First-principles data

Q: What does r2SCAN+rVV10 give for VMgNaO4 (R-3)?
A: The shear modulus is 34 GPa and the Young's modulus is 89 GPa.

Task: estimate the DFT-r2SCAN result for In2AgLiSe4 (I-4).
Answer: density 5.04 g/cm³, energy above competing phases 0 meV/atom and cohesive energy 3.21 eV/atom

Task: estimate the r2SCAN+rVV10 result for Ta2SnO5Cl2 (I4/mmm).
Answer: volume 17.2 Å³ per atom

Q: What does r2SCAN+rVV10 give for AlNiTa (Cmcm) (spin polarisation off)?
A: The formation energy is -0.48 eV per atom.

Task: estimate the DFT-r2SCAN result for FeF3 (Cmcm).
Answer: density 3.46 g/cm³, energy above competing phases 97 meV/atom and cohesive energy 4.35 eV/atom
In the lab, FeF3 (R-3c) shows a density of 3.52 g/cm³ (293 K) and a cohesive energy of 4.25 eV per atom (heats of formation).

Q: What does r2SCAN+rVV10 give for KFeS2 (potassium dithioferrate) (C2/c)?
A: The largest atomic moment is 3.21 μB, the magnetisation is 0.00 T and the lead of parallel spins over the best other order is -547 meV per magnetic atom.
Measurements on it find an ordered moment of 2.43 μB (for Fe, moment 13 deg from chain axis).

Q: What does DFT-HSE06 give for KAuF6 (potassium hexafluoroaurate) (R-3m)?
A: The calculated band gap is 4.35 eV.

Q: What does DFT-PBE give for V3GaB5 (P-6m2)?
A: The net magnetic moment is 0.00 μB per atom.

Q: What does DFT-HSE06 give for AuHg2TlO4 (I4/m)?
A: The calculated least direct gap is 2.71 eV.

Task: estimate the DFT-r2SCAN result for Tl7Cs2F9 (R3).
Answer: volume 23.8 Å³ per atom

Q: What does r2SCAN+U+rVV10 give for MnCuF5 (C2/c)?
A: The formation energy is -2.30 eV per atom.

Q: What does r2SCAN+rVV10 give for tetragonal perovskite SnTiO3?
A: The density is 5.52 g/cm³, the energy above competing phases is 90 meV/atom and the cohesive energy is 5.91 eV/atom.